Calculated properties

Calculations on AlCl3 adsorbed on bare Ge(111), with adatoms and rest atoms (2×2) (coverage 0.60 per nm², intact) with r2SCAN+rVV10 yield a shortest Al(adsorbate)-Ge(surface) bond length of 2.50 Å and a largest change in Al-Cl bond length on adsorption of 0.071 Å.